Calculated properties

PBE0-D3(BJ)/SMD//B3LYP-D4 predicts that F⁻-induced Si–O bond scission in the SiO2 model cluster Si(OH)F2-OSiH3 in water (no further explicit waters, etchant at 1 mol/L, associative path) (remark: this method missed its lab check; with so few waters the separated reactants lie too high, so the etchant seems too reactive) has a Gibbs energy change ΔG for forming the prereaction complex from the separated reactants at 25 °C of -66.1 kJ/mol, a ΔG_TS1 referenced to the separate reactants (Si–F bond making and H transfer, T = 25 °C) of -29.7 kJ/mol, a Gibbs free energy of the intermediate (adduct) relative to the separated reactants at 25 °C of -91.9 kJ/mol, a ΔG‡ of the second TS (Si–O scission with H transfer, 25 °C) measured from the separated reactants of -3.9 kJ/mol and a Gibbs free energy of the product complex relative to the separated reactants at 25 °C of -54.9 kJ/mol.
PBE0-D3(BJ)/SMD//B3LYP-D4 gives the aqueous InCl2(H2O)-AsH2 + HBr reaction (In–As cleavage, InAs cluster model) (3 further explicit waters, etchant at 1 mol/L, its parts already together, a path on which the metal first binds the new group) (remark: this method missed its lab check; includes the metal's uptake of water; the metal may hold too few waters) a Gibbs energy change ΔG for forming the prereaction complex from the separated reactants at 25 °C of 11.6 kJ/mol, a ΔG‡(TS1) vs. separated reactants (In–Br formation, 25 °C) of 25.9 kJ/mol, a G(first intermediate) − G(separated reactants) at 25 °C (intermediate with the bond intact and a new non-water group on the metal) of -21.2 kJ/mol, a free energy of the hydrogen-transfer transition state TS2 with respect to the isolated reactants at 25 °C of 25.0 kJ/mol, a second-intermediate free energy referenced to the free reactants (bond not yet broken, entering group other than water bonded to the metal, 25 °C) of 5.4 kJ/mol and a TS3 free energy vs. free reactants (In-As bond rupture, 25 °C) of 17.1 kJ/mol.
r2SCAN-D4/SMD//B3LYP-D4 predicts that the aqueous cleavage of the Al-N bond of [Al(OH)3-NH2]⁻ (a cluster model of AlN in an alkali) by HF with H3O⁺ (3 further explicit waters, etchant at 1 mol/L, its parts already together, a path on which the metal first binds the new group) (remark: this method missed its lab check; includes the metal's uptake of water; the metal may hold too few waters) has a Gibbs energy change ΔG for forming the prereaction complex from the separated reactants at 25 °C of -135.5 kJ/mol, a Gibbs energy change at 25 °C on going from the separated reactants to transition state 1 (Al-F formation accompanied by 3 H transfers) of -115.4 kJ/mol, a Gibbs free energy of the intermediate (bond intact, new non-water ligand on the metal) relative to the separated reactants at 25 °C of -173.5 kJ/mol, a Gibbs energy at 25 °C of the second transition state, where the aluminum–nitrogen bond breaks, referenced to infinitely separated reactants of -145.0 kJ/mol and a Gibbs free energy of the product complex relative to the separated reactants at 25 °C of -186.8 kJ/mol.
LC-ωPBE-D3(BJ)/SMD//B3LYP-D4 predicts that the aqueous cleavage of the Si-O bond of Si(OSiH3)2(CH3)-OSiH3 (a cluster model of a low-k organosilicate) by water (helped by NH4⁺) (3 further explicit waters, etchant at 1 mol/L, associative path) (remark: this method missed its lab check) has a Gibbs energy change ΔG for forming the prereaction complex from the separated reactants at 25 °C of 32.5 kJ/mol, a Gibbs energy change at 25 °C on going from the separated reactants to transition state 1 (Si-O formation accompanied by 2 H transfers) of 115.8 kJ/mol, a Gibbs free energy of the intermediate (adduct) relative to the separated reactants at 25 °C of 102.3 kJ/mol and a Gibbs free energy of the product complex relative to the separated reactants at 25 °C of 40.6 kJ/mol.
ωB97M-V/C-PCM//B3LYP-D4 predicts that the aqueous-phase scission of the Si-O linkage by HF2⁻ in the Si(CH3)(OH)2-OH cluster representing an organosilicate low-κ dielectric (3 further explicit waters, etchant at 1 mol/L, associative path) (remark: this method missed its lab check) has a Gibbs energy change ΔG for forming the prereaction complex from the separated reactants at 25 °C of 7.5 kJ/mol, a ΔG_TS1 referenced to the separate reactants (Si–F bond making and H transfer, T = 25 °C) of 66.9 kJ/mol, a G_rel of the 1st intermediate (adduct, T = 25 °C, referenced to separated reactants) of 37.8 kJ/mol, a Gibbs free energy of TS2 (2 H transfers) relative to the separated reactants at 25 °C of 53.8 kJ/mol, a Gibbs free energy change from the separated reactants to the second intermediate, an adduct, at 25 °C of 41.7 kJ/mol and a Gibbs free energy change for forming the third intermediate (adduct) from the isolated reactants at 25 °C of 38.9 kJ/mol.
r2SCAN-D4/SMD//B3LYP-D4 predicts that the aqueous cleavage of the Al-O bond of [Al(OH)3-OSi(OH)3]⁻ (a cluster model of a silicate of Al) by acid hydrolysis with H3O⁺ (3 further explicit waters, etchant at 1 mol/L, hydrolysis) (remark: this method missed its lab check; includes the metal's uptake of water; the metal may hold too few waters; forms with a further bridge, which can be much lower, were left out) has a Gibbs energy change ΔG for forming the prereaction complex from the separated reactants at 25 °C of -28.8 kJ/mol, a Gibbs free energy of activation for Al–O bond cleavage at 25 °C relative to the separated reactants of 15.1 kJ/mol and a Gibbs free energy of the product complex relative to the separated reactants at 25 °C of -8.2 kJ/mol.
ωB97M-V/C-PCM//B3LYP-D4 predicts that the aqueous Si(NH2)3-NHBH2 + H3PO4 reaction (Si–N cleavage, SiBN cluster model) (3 further explicit waters, etchant at 1 mol/L, associative path) (remark: this method missed its lab check) has a Gibbs energy change ΔG for forming the prereaction complex from the separated reactants at 25 °C of 0.7 kJ/mol, a ΔG_TS1 referenced to the separate reactants (Si–O bond making and H transfer, T = 25 °C) of 33.1 kJ/mol, a G_rel of the 1st intermediate (adduct, T = 25 °C, referenced to separated reactants) of -61.4 kJ/mol, a free energy of the hydrogen-transfer transition state TS2 with respect to the isolated reactants at 25 °C of 49.4 kJ/mol, a Gibbs free energy change from the separated reactants to the second intermediate, an adduct, at 25 °C of 51.1 kJ/mol and a TS3 free energy vs. free reactants (Si-N bond rupture, 25 °C) of 51.6 kJ/mol.
DLPNO-CCSD(T)/CBS//B3LYP-D4 plus ωB97M-V/SMD solvation predicts that the aqueous cleavage of the Ge-Si bond of Ge(SiH3)(OH)2-SiH3 (a cluster model of SiGe) by OH⁻ (3 further explicit waters, etchant at 1 mol/L, associative path) (remark: this method missed its lab check) has a Gibbs energy change ΔG for forming the prereaction complex from the separated reactants at 25 °C of 9.7 kJ/mol, a ΔG_TS1 referenced to the separate reactants (Ge–O bond making and H transfer, T = 25 °C) of 42.9 kJ/mol, a G_rel of the 1st intermediate (adduct, T = 25 °C, referenced to separated reactants) of 35.4 kJ/mol, a Gibbs energy at 25 °C of the second transition state, where the germanium–silicon bond breaks, referenced to infinitely separated reactants of 78.4 kJ/mol, a Gibbs free energy change at 25 °C from the separated reactants to the second intermediate, with the bond broken and a new group bonded to the central atom of 72.7 kJ/mol and a free energy of the H-transfer transition state TS3 relative to the isolated reactants at 25 °C of 81.8 kJ/mol.
ωB97M-V/SMD//B3LYP-D4 gives the aqueous oxidation of the Si-Ge bond of SiH(GeH3)(SiH3)-GeH3 (a cluster model of SiGe) by HO2⁻ (3 further explicit waters, etchant at 1 mol/L, multistep oxidation) (remark: this method missed its lab check) a Gibbs energy change ΔG for forming the prereaction complex from the separated reactants at 25 °C of 17.1 kJ/mol, a ΔG‡(TS1) vs. separated reactants (Si–O formation, 25 °C) of 35.2 kJ/mol, a Gibbs free energy of the intermediate (adduct) relative to the separated reactants at 25 °C of 16.4 kJ/mol, a ΔG‡ of TS2 measured from the separated reactants at 25 °C (Ge–O formation with Si–Ge and O–O scission) of 52.7 kJ/mol and a Gibbs free energy of the product complex relative to the separated reactants at 25 °C of -404.7 kJ/mol.
r2SCAN-D4/SMD//B3LYP-D4 gives the breaking of the Al-O bond in a cluster model of Al2O3, AlF2(H2O)-OAl(OH)2(H2O), on reaction with OH⁻ in the aqueous phase (3 further explicit waters, etchant at 1 mol/L, hydrolysis) (remark: this method missed its lab check; includes the metal's uptake of water; the metal may hold too few waters; forms with a further bridge, which can be much lower, were left out) a Gibbs energy change ΔG for forming the prereaction complex from the separated reactants at 25 °C of -65.6 kJ/mol, a Gibbs free energy of activation for Al–O bond cleavage at 25 °C relative to the separated reactants of -45.3 kJ/mol and a Gibbs free energy of the product complex relative to the separated reactants at 25 °C of -63.9 kJ/mol.
LC-ωPBE-D3(BJ)/SMD//B3LYP-D4 gives the aqueous cleavage of the Si-N bond of Si(NH2)3-NH2 (a cluster model of silicon nitride) by HO2⁻ (keeping its O-O bond) (3 further explicit waters, etchant at 1 mol/L, associative path) (remark: this method missed its lab check) a Gibbs energy change ΔG for forming the prereaction complex from the separated reactants at 25 °C of 16.2 kJ/mol, a ΔG‡(TS1) vs. separated reactants (Si–O formation, 25 °C) of 51.1 kJ/mol, a G_rel of the 1st intermediate (adduct, T = 25 °C, referenced to separated reactants) of 39.6 kJ/mol, a Gibbs free energy change from the separated reactants to the second intermediate, an adduct, at 25 °C of 10.7 kJ/mol, a Gibbs free energy change for forming the third intermediate (adduct) from the isolated reactants at 25 °C of 15.6 kJ/mol and a TS3 free energy vs. free reactants (Si-N bond rupture, 25 °C) of 22.6 kJ/mol.
ωB97M-V/SMD//B3LYP-D4 gives the etch reaction of GeH2(GeH3)-GeH3 with NH4⁺/HF2⁻ (germanium cluster model, Ge-Ge bond breaking, aqueous) (3 further explicit waters, etchant at 1 mol/L, its parts already together, direct path with no adduct) (remark: this method missed its lab check) a Gibbs energy change ΔG for forming the prereaction complex from the separated reactants at 25 °C of 25.7 kJ/mol, a Gibbs energy of the first intermediate relative to the separated reactants (with the bond broken and a new group on the center, 25 °C) of 150.3 kJ/mol, a Gibbs free energy change at 25 °C from the separated reactants to the second intermediate, with the bond broken and a new group bonded to the central atom of 151.2 kJ/mol and a Gibbs free energy of the product complex relative to the separated reactants at 25 °C of 29.4 kJ/mol.
LC-ωPBE-D3(BJ)/SMD//B3LYP-D4 predicts that neutral Si–N hydrolysis of Si(OH)3-NH2 (Si3N4 cluster model) in water (6 further explicit waters, in pure water, associative path) (remark: this method missed its lab check) has a Gibbs energy change ΔG for forming the prereaction complex from the separated reactants at 25 °C of 7.5 kJ/mol, a ΔG‡(TS1) vs. separated reactants (Si–O formation, 25 °C) of 34.6 kJ/mol, a G_rel of the 1st intermediate (adduct, T = 25 °C, referenced to separated reactants) of 29.3 kJ/mol, a Gibbs free energy change from the separated reactants to the second intermediate, an adduct, at 25 °C of 44.2 kJ/mol, a Gibbs free energy change for forming the third intermediate (adduct) from the isolated reactants at 25 °C of -12.2 kJ/mol and a free energy of the Si–N bond-breaking transition state TS4 relative to the isolated reactants at 25 °C of 8.2 kJ/mol.
r2SCAN-D4/SMD//B3LYP-D4 predicts that Si-Si oxidation in Si(SiH3)F2-SiH3 (Si cluster model) by aqueous H2O2 + NH3 (3 further explicit waters, etchant at 1 mol/L, its parts already together, multistep oxidation) (remark: this method missed its lab check) has a Gibbs energy change ΔG for forming the prereaction complex from the separated reactants at 25 °C of 20.7 kJ/mol, a ΔG_TS1 referenced to the separate reactants (Si–O bond making and H transfer, T = 25 °C) of 16.3 kJ/mol, a Gibbs free energy of the intermediate (adduct) relative to the separated reactants at 25 °C of -16.4 kJ/mol, a relative Gibbs energy of TS2 at 25 °C (forming Si–O, breaking Si–Si and O–O, separated reactants = 0) of -22.9 kJ/mol and a Gibbs free energy of the product complex relative to the separated reactants at 25 °C of -554.3 kJ/mol.
ωB97M-V/SMD//B3LYP-D4 predicts that the attack of aqueous HF2⁻ on SiGe beneath its native oxide (modeled by the Ge(OSiH3)3-SiH3 cluster) with rupture of the Ge–Si bond (3 further explicit waters, etchant at 1 mol/L, associative path) (remark: this method missed its lab check) has a Gibbs energy change ΔG for forming the prereaction complex from the separated reactants at 25 °C of 25.3 kJ/mol, a Gibbs energy change at 25 °C on going from the separated reactants to transition state 1 (Ge-F formation accompanied by 2 H transfers) of 37.6 kJ/mol, a G_rel of the 1st intermediate (adduct, T = 25 °C, referenced to separated reactants) of 20.4 kJ/mol, a relative Gibbs energy of TS2 (Ge-F formation and H transfer, 25 °C, separated reactants = 0) of 67.8 kJ/mol, a Gibbs free energy change from the separated reactants to the second intermediate, an adduct, at 25 °C of 62.7 kJ/mol and a relative Gibbs energy of TS3 (Ge-Si scission and H transfer, 25 °C, separated reactants = 0) of 164.7 kJ/mol.
r2SCAN-D4/SMD//B3LYP-D4 gives the breaking of the Si-O bond in a cluster model of SiO2, Si(OH)3-OSi(OH)3, on reaction with OH⁻ in the aqueous phase (6 further explicit waters, etchant at 1 mol/L, associative path) (remark: this method missed its lab check) a Gibbs energy change ΔG for forming the prereaction complex from the separated reactants at 25 °C of -44.7 kJ/mol, a ΔG‡(TS1) vs. separated reactants (Si–O formation, 25 °C) of 18.4 kJ/mol, a G_rel of the 1st intermediate (adduct, T = 25 °C, referenced to separated reactants) of 14.8 kJ/mol, a Gibbs free energy change from the separated reactants to the second intermediate, an adduct, at 25 °C of -9.1 kJ/mol, a TS3 free energy vs. free reactants (Si-O bond rupture, 25 °C) of 7.0 kJ/mol and a Gibbs free energy of the product complex relative to the separated reactants at 25 °C of -34.6 kJ/mol.
r2SCAN-D4/SMD//B3LYP-D4 gives the Si–Si cleavage step in silicon wet etching by aqueous OH⁻ with N(CH3)4⁺ (cluster model Si(SiH3)F2-SiH3) (3 further explicit waters, etchant at 1 mol/L, its parts already together, associative path) (remark: this method missed its lab check) a Gibbs energy change ΔG for forming the prereaction complex from the separated reactants at 25 °C of 27.6 kJ/mol, a Gibbs free energy of the intermediate (adduct) relative to the separated reactants at 25 °C of -53.0 kJ/mol, a G_TS2 − ΣG(isolated reactants) at 25 °C (cleavage of the Si–Si bond and transfer of H) of -9.2 kJ/mol and a Gibbs free energy of the product complex relative to the separated reactants at 25 °C of -160.2 kJ/mol.
ωB97M-V/SMD//B3LYP-D4 predicts that the aqueous cleavage of the Si-Br bond of Si(SiH3)3-Br (a cluster model of silicon after a halogen's etch) by HF (2 further explicit waters, etchant at 1 mol/L, associative path) (remark: this method missed its lab check) has a Gibbs energy change ΔG for forming the prereaction complex from the separated reactants at 25 °C of 27.2 kJ/mol, a ΔG_TS1 referenced to the separate reactants (Si–F bond making and H transfer, T = 25 °C) of 31.6 kJ/mol, a Gibbs free energy of the intermediate (adduct) relative to the separated reactants at 25 °C of 12.4 kJ/mol, a ΔG‡ of the second TS (Si–Br scission with H transfer, 25 °C) measured from the separated reactants of 43.7 kJ/mol and a Gibbs free energy of the product complex relative to the separated reactants at 25 °C of -0.1 kJ/mol.
DLPNO-CCSD(T)/CBS//B3LYP-D4 plus ωB97M-V/SMD solvation predicts that the aqueous cleavage of the Al-F bond of AlF2(H2O)3-F by HF (3 further explicit waters, etchant at 1 mol/L, a path on which the metal first binds the new group) (remark: this method missed its lab check) has a Gibbs energy change ΔG for forming the prereaction complex from the separated reactants at 25 °C of 2.7 kJ/mol, a ΔG_TS1 referenced to the separate reactants (Al–F bond making and H transfer, T = 25 °C) of 26.3 kJ/mol, a Gibbs free energy of the intermediate (bond intact, new non-water ligand on the metal) relative to the separated reactants at 25 °C of -3.4 kJ/mol, a ΔG‡ of the second TS (Al–F scission with H transfer, 25 °C) measured from the separated reactants of 25.7 kJ/mol and a Gibbs free energy of the product complex relative to the separated reactants at 25 °C of 10.5 kJ/mol.
PBE0-D3(BJ)/SMD//B3LYP-D4 gives the aqueous cleavage of the Hf-O bond of Hf(OH)3-OSi(OH)3 (a cluster model of a silicate of Hf) by HCl (3 further explicit waters, etchant at 1 mol/L, its parts already together, a path on which the metal first binds the new group) (remark: this method missed its lab check; includes the metal's uptake of water; the metal may hold too few waters; forms with a further bridge, which can be much lower, were left out) a Gibbs energy change ΔG for forming the prereaction complex from the separated reactants at 25 °C of -74.0 kJ/mol, a ΔG‡(TS1) vs. separated reactants (Hf–Cl formation, 25 °C) of -33.0 kJ/mol, a G(first intermediate) − G(separated reactants) at 25 °C (intermediate with the bond intact and a new non-water group on the metal) of -63.6 kJ/mol, a Gibbs free energy of TS2 (2 H transfers) relative to the separated reactants at 25 °C of -24.3 kJ/mol, a second-intermediate free energy referenced to the free reactants (bond not yet broken, entering group other than water bonded to the metal, 25 °C) of -28.4 kJ/mol and a Gibbs free energy of the product complex relative to the separated reactants at 25 °C of -42.4 kJ/mol.
LC-ωPBE-D3(BJ)/SMD//B3LYP-D4 predicts that the aqueous cleavage of the Si-O bond of Si(CH3)2-O in the ring Si(CH3)2O(SiH2O)2 (a cluster model of a low-k organosilicate) by acid hydrolysis with H3O⁺ (3 further explicit waters, etchant at 1 mol/L, direct path with no adduct) (remark: this method missed its lab check; probably too high, as the hydronium must stay beside the bond) has a Gibbs energy change ΔG for forming the prereaction complex from the separated reactants at 25 °C of 33.5 kJ/mol, a free-energy barrier from the separated reactants for forming one Si–O bond and cleaving another Si–O bond with 2 hydrogen transfers at 25 °C of 103.5 kJ/mol and a Gibbs free energy of the product complex relative to the separated reactants at 25 °C of 42.9 kJ/mol.
PBE0-D3(BJ)/SMD//B3LYP-D4 predicts that the wet-etch step in which aqueous F⁻ breaks the Si-C bond of the SiC or SiCO model cluster Si(CH2SiH3)2F-CH2SiH3 (3 further explicit waters, etchant at 1 mol/L, associative path) (remark: this method missed its lab check) has a Gibbs energy change ΔG for forming the prereaction complex from the separated reactants at 25 °C of 33.3 kJ/mol, a ΔG‡(TS1) vs. separated reactants (Si–F formation, 25 °C) of 46.1 kJ/mol, a Gibbs free energy of the intermediate (adduct) relative to the separated reactants at 25 °C of 45.1 kJ/mol, a ΔG‡ of TS2 for Si–C cleavage with 2 H transfers at 25 °C, measured from the separated reactants of 162.3 kJ/mol and a Gibbs free energy of the product complex relative to the separated reactants at 25 °C of -36.0 kJ/mol.
ωB97M-V/C-PCM//B3LYP-D4 gives the aqueous F⁻ etch step on SiN_x (cage cluster Si4(NH)6, Si-N bond broken at corner SiH-NH, other corners H-passivated) (3 further explicit waters, etchant at 1 mol/L, associative path) (remark: this method missed its lab check) a Gibbs energy change ΔG for forming the prereaction complex from the separated reactants at 25 °C of 32.2 kJ/mol, a ΔG‡(TS1) vs. separated reactants (Si–F formation, 25 °C) of 55.5 kJ/mol, a G_rel of the 1st intermediate (adduct, T = 25 °C, referenced to separated reactants) of 32.7 kJ/mol, a free energy of the hydrogen-transfer transition state TS2 with respect to the isolated reactants at 25 °C of 45.3 kJ/mol, a Gibbs free energy change from the separated reactants to the second intermediate, an adduct, at 25 °C of 35.7 kJ/mol and a Gibbs free energy of the product complex relative to the separated reactants at 25 °C of -57.6 kJ/mol.
PBE0-D3(BJ)/SMD//B3LYP-D4 predicts that the scission of the Si-N bond of SiF3-N(SiH3)2 (a Si3N4 model cluster) by HF2⁻ in aqueous solution (3 further explicit waters, etchant at 1 mol/L, associative path) (remark: this method missed its lab check) has a Gibbs energy change ΔG for forming the prereaction complex from the separated reactants at 25 °C of 35.6 kJ/mol, a G_rel of the 1st intermediate (adduct, T = 25 °C, referenced to separated reactants) of -15.6 kJ/mol, a relative Gibbs energy of TS2 (Si-F formation and H transfer, 25 °C, separated reactants = 0) of 17.0 kJ/mol, a Gibbs free energy change from the separated reactants to the second intermediate, an adduct, at 25 °C of 1.5 kJ/mol, a relative free energy of TS3 (2 H transfers, 25 °C, isolated reactants = 0) of 5.1 kJ/mol and a Gibbs free energy change for forming the third intermediate (adduct) from the isolated reactants at 25 °C of -51.7 kJ/mol.
LC-ωPBE-D3(BJ)/SMD//B3LYP-D4 gives the aqueous cleavage of the Si-Si bond of Si(SiH3)2(OH)-SiH3 (a cluster model of silicon) by water (2 further explicit waters, in pure water, direct path with no adduct) (remark: this method missed its lab check) a Gibbs energy change ΔG for forming the prereaction complex from the separated reactants at 25 °C of 15.4 kJ/mol, a relative free energy of the TS (Si-O formation, Si-Si cleavage and 4 H transfers, separated reactants = 0, 25 °C) of 135.1 kJ/mol and a Gibbs free energy of the product complex relative to the separated reactants at 25 °C of -59.2 kJ/mol.
ωB97M-V/C-PCM//B3LYP-D4 predicts that water-induced Si–Si bond scission in the SiH2F-SiH3 cluster model of silicon in aqueous solution (3 further explicit waters, in pure water, associative path) (remark: this method missed its lab check) has a Gibbs energy change ΔG for forming the prereaction complex from the separated reactants at 25 °C of 16.5 kJ/mol, a G_rel of the 1st intermediate (adduct, T = 25 °C, referenced to separated reactants) of 77.5 kJ/mol, a Gibbs free energy change at 25 °C from the separated reactants to the second intermediate, with the bond broken and a new group bonded to the central atom of 92.0 kJ/mol, a relative free energy of TS3 (3 H transfers, 25 °C, isolated reactants = 0) of 92.2 kJ/mol and a Gibbs free energy of the product complex relative to the separated reactants at 25 °C of -93.9 kJ/mol.
r2SCAN-D4/SMD//B3LYP-D4 predicts that the aqueous-phase cleavage of the SiH(OH)-Si backbond by HF on an edge of the H-capped Si10 cage model of Si(100) (3 further explicit waters, etchant at 1 mol/L, associative path) (remark: this method missed its lab check) has a Gibbs energy change ΔG for forming the prereaction complex from the separated reactants at 25 °C of 12.2 kJ/mol, a G_rel of the 1st intermediate (adduct, T = 25 °C, referenced to separated reactants) of 47.4 kJ/mol, a relative Gibbs energy of TS2 (Si-Si cleavage, 25 °C, separated reactants = 0) of 69.0 kJ/mol, a Gibbs free energy change at 25 °C from the separated reactants to the second intermediate, with the bond broken and a new group bonded to the central atom of 54.4 kJ/mol, a relative free energy of TS3 (2 H transfers, 25 °C, isolated reactants = 0) of 45.1 kJ/mol and a Gibbs free energy of the product complex relative to the separated reactants at 25 °C of -62.4 kJ/mol.
ωB97M-V/C-PCM//B3LYP-D4 gives the aqueous cleavage of the Si-H bond of SiH-H on an edge of a ten-atom cage cut from silicon and capped with H, as on a (100) face (a cluster model of silicon) by OH⁻ (3 further explicit waters, etchant at 1 mol/L, associative path) (remark: this method missed its lab check) a Gibbs energy change ΔG for forming the prereaction complex from the separated reactants at 25 °C of 38.1 kJ/mol, a ΔG‡(TS1) vs. separated reactants (Si–O formation, 25 °C) of 46.5 kJ/mol, a G_rel of the 1st intermediate (adduct, T = 25 °C, referenced to separated reactants) of 13.0 kJ/mol, a Gibbs energy at 25 °C of the second transition state, where the silicon–hydrogen bond breaks, referenced to infinitely separated reactants of 67.5 kJ/mol, a Gibbs free energy change at 25 °C from the separated reactants to the second intermediate, with the bond broken and a new group bonded to the central atom of 49.7 kJ/mol and a Gibbs free energy of the product complex relative to the separated reactants at 25 °C of -62.1 kJ/mol.
ωB97M-V/C-PCM//B3LYP-D4 gives the aqueous cleavage of the Si-O bond of Si(OH)F2-OSiH3 (a cluster model of SiO2) by water (helped by NH4⁺) (3 further explicit waters, etchant at 1 mol/L, associative path) (remark: this method missed its lab check) a Gibbs energy change ΔG for forming the prereaction complex from the separated reactants at 25 °C of 25.0 kJ/mol, a ΔG‡(TS1) vs. separated reactants (Si–O formation, 25 °C) of 45.2 kJ/mol, a G_rel of the 1st intermediate (adduct, T = 25 °C, referenced to separated reactants) of 34.0 kJ/mol, a Gibbs free energy change from the separated reactants to the second intermediate, an adduct, at 25 °C of 53.9 kJ/mol, a Gibbs free energy change for forming the third intermediate (adduct) from the isolated reactants at 25 °C of 57.8 kJ/mol and a Gibbs free energy of the product complex relative to the separated reactants at 25 °C of 33.1 kJ/mol.
ωB97M-V/C-PCM//B3LYP-D4 predicts that the aqueous cleavage of the Si-C bond of Si(OH)3-CH2SiH3 (a cluster model of SiC or SiCO) by water (helped by ethylenediamine) (3 further explicit waters, etchant at 1 mol/L, associative path) (remark: this method missed its lab check) has a Gibbs energy change ΔG for forming the prereaction complex from the separated reactants at 25 °C of 6.3 kJ/mol, a ΔG_TS1 referenced to the separate reactants (Si–O bond making and H transfer, T = 25 °C) of 60.0 kJ/mol, a Gibbs free energy of the intermediate (adduct) relative to the separated reactants at 25 °C of 51.1 kJ/mol, a G(TS2) − ΣG(isolated reactants) for Si–C bond breaking with H transfer at 25 °C of 114.8 kJ/mol and a Gibbs free energy of the product complex relative to the separated reactants at 25 °C of -69.5 kJ/mol.
PBE0-D3(BJ)/SMD//B3LYP-D4 gives the Ge(OH)3-SnH3 + H2O2 reaction in water (Ge–Sn bond oxidation, cluster model of GeSn) (3 further explicit waters, etchant at 1 mol/L, multistep oxidation) (remark: this method missed its lab check) a Gibbs energy change ΔG for forming the prereaction complex from the separated reactants at 25 °C of 17.6 kJ/mol, a Gibbs energy change at 25 °C on going from the separated reactants to transition state 1 (Ge-O formation accompanied by 3 H transfers) of 86.9 kJ/mol, a Gibbs free energy of the intermediate (adduct) relative to the separated reactants at 25 °C of 48.5 kJ/mol, a Gibbs energy of the second transition state relative to the separated reactants (Sn-O forms, Ge-Sn breaks, O-O breaks and 2 H transfers, 25 °C) of 105.7 kJ/mol and a Gibbs free energy of the product complex relative to the separated reactants at 25 °C of -330.1 kJ/mol.
ωB97M-V/C-PCM//B3LYP-D4 predicts that hydrolytic cleavage of the silicon–oxygen bond of the SiO2 model compound Si(OH)3-OSi(OH)3 by H3O⁺ in aqueous acid (2 further explicit waters, etchant at 1 mol/L, associative path) (remark: this method missed its lab check; probably too high, as the hydronium must stay beside the bond) has a Gibbs energy change ΔG for forming the prereaction complex from the separated reactants at 25 °C of 11.9 kJ/mol, a Gibbs free energy of the intermediate (adduct) relative to the separated reactants at 25 °C of 71.9 kJ/mol, a ΔG‡ of the second TS (Si–O scission with H transfer, 25 °C) measured from the separated reactants of 73.7 kJ/mol and a Gibbs free energy of the product complex relative to the separated reactants at 25 °C of 40.1 kJ/mol.